(11-1)-oriented M'-type GdTaO4 surface, O termination above 2 O, from the bulk band edges by r2SCAN → electron affinity (EA) 2.90 eV
(100)-oriented Y2MgSe4 spinel surface, half a layer of Mg termination above Y2Se4, from the bulk band edges by r2SCAN+rVV10 → electron affinity (EA) 3.89 eV
(110)-oriented monoclinic La3Os2O10 surface (space group No. 12), half a layer of La termination above O and O, from the bulk band edges by r2SCAN → electron affinity (EA) 3.38 eV
(100)-oriented monoclinic C4H3KN2O4 surface (space group No. 15), OH termination above O, from the bulk band edges by r2SCAN+rVV10 → electron affinity (EA) 3.05 eV
KTlBr4 (space group Pnna), (010) surface, ending in half a plane of K over Br, from the bulk band edges by HSE06 → electron affinity (EA) 3.98 eV
(10-14)-oriented rhombohedral ordered Ba0.8Ca0.2S surface (space group No. 166), half a layer of CaS termination above Ba, from the bulk band edges by HSE06 → electron affinity (EA) 1.94 eV
(01-12)-oriented rhombohedral Ba3MgPtO6 surface (space group No. 167), O termination above BaMg, from the bulk band edges by r2SCAN → electron affinity (EA) 0.71 eV
(100)-oriented monoclinic Y2SnTe4 surface (space group No. 12), half a layer of Sn termination above Te, from the bulk band edges by HSE06 → electron affinity (EA) 3.79 eV
(110)-oriented MgAgAs-type ErPtSb surface, ErPtSb termination above ErPtSb, from the bulk band edges by HSE06 (remark: 4f levels left out) → electron affinity (EA) 3.14 eV
(10-1)-oriented monoclinic CaBiO3 surface (space group No. 14), O termination above O and O, from the bulk band edges by HSE06 → electron affinity (EA) 3.73 eV
(0001)-oriented rhombohedral RbScO2 surface (space group No. 166), half a layer of Rb termination above O, from the bulk band edges by r2SCAN (remark: The ionisation energy lies outside the usual range, so it may be wrong) → electron affinity (EA) -2.60 eV
(100)-oriented orthorhombic SrO2 surface (space group No. 62), SrO2 termination above SrO2, from the bulk band edges by HSE06 → electron affinity (EA) 0.54 eV
(21-34)-oriented rhombohedral SrCaSeS surface (space group No. 160), SrCaSeS termination above SrCaSeS, from the bulk band edges by r2SCAN+rVV10 → electron affinity (EA) 2.27 eV
(10-11)-oriented trigonal SrMg2Bi2 surface (space group No. 164), Mg termination above Bi, from the bulk band edges by r2SCAN+rVV10 → electron affinity (EA) 2.67 eV
(010)-oriented monoclinic Hf3O3N2 surface (space group No. 8), Hf3O3N2 termination above Hf3O3N2, from the bulk band edges by HSE06 → electron affinity (EA) 1.51 eV
(100)-oriented orthorhombic SrCaCrF7 surface (space group No. 62), F termination above CaF4, from the bulk band edges by r2SCAN+U → electron affinity (EA) 3.22 eV
orthorhombic Na2UO2(BO3) (space group No. 63), (001) face, half a layer of Na termination above O, from the bulk band edges by HSE06 → electron affinity (EA) 0.97 eV
(001)-oriented monoclinic Cu2CdSiTeSe3 surface (space group No. 8), half a layer of Cu termination above Te, from the bulk band edges by HSE06 → electron affinity (EA) 3.65 eV
(010)-oriented triclinic ordered Ga1.75Al0.25O3 surface (space group No. 2), O termination above Ga, O, Ga, 2 O, Ga, O, Ga, O, O and Al, from the bulk band edges by HSE06 → electron affinity (EA) 4.26 eV
MgFeAlO4 (space group P4122), (110) surface, ending in half a plane of Mg over FeAlO3, from the bulk band edges by r2SCAN+U → electron affinity (EA) 3.57 eV
C3H8Cl5N2NaO2Os (space group P-1), (100) surface, ending in Cl (out of H2ClO) over H2O (out of H2ClO) and Cl, from the bulk band edges by r2SCAN+rVV10 → electron affinity (EA) 5.41 eV
(110)-oriented monoclinic C10H12MnN2O6 surface (space group No. 15), H (out of NH2) termination above H (out of CH), H (out of OH), C (out of C2H), C, H, H, CH (out of C2H), O (out of OH), C (out of CH), NH (out of NH2) and CO, from the bulk band edges by HSE06 → electron affinity (EA) 0.36 eV
(001)-oriented post-perovskite CaPtO3 surface, CaO termination above O, from the bulk band edges by HSE06 → electron affinity (EA) 1.85 eV
MnTe2S6 (space group C2/m), (10-1) surface, ending in S over Te, from the bulk band edges by HSE06 → electron affinity (EA) 5.11 eV
(0001)-oriented rhombohedral Li3SrMnN3 surface (space group No. 148), 3 Li termination above 3 N, from the bulk band edges by r2SCAN → electron affinity (EA) 1.08 eV
Sr3GaP3 (space group Cmce), (201) surface, ending in Sr over P, P, Sr and Ga, from the bulk band edges by HSE06 → electron affinity (EA) 2.77 eV
(010)-oriented orthorhombic CHKN2 surface (space group No. 19), H termination above H and CN2, from the bulk band edges by r2SCAN+rVV10 → electron affinity (EA) 0.51 eV
(010)-oriented orthorhombic CsErSiS4 surface (space group No. 19), half a layer of S termination above S, from the bulk band edges by HSE06 (remark: 4f levels left out) → electron affinity (EA) 2.62 eV
(001)-oriented orthorhombic Y3MoO7 surface (space group No. 20), Y2O3 termination above 2 O, from the bulk band edges by HSE06 → electron affinity (EA) 2.28 eV
CuFeCr4S8 (space group F-43m), (331) surface, ending in half a plane of S over Cr, Fe, half a plane of S, 2 S, 2 Cr (out of 3 Cr) and 2 S, from the bulk band edges by r2SCAN → electron affinity (EA) 5.55 eV
Pb4Zr3TiO12 (space group I4mm), (100) surface, ending in Pb4O4 over Zr3TiO8, from the bulk band edges by r2SCAN → electron affinity (EA) 2.56 eV
(001)-oriented tetragonal Ag2CdGeS4 surface (space group No. 121), half a layer of Ag termination above 2 S, from the bulk band edges by r2SCAN → electron affinity (EA) 4.35 eV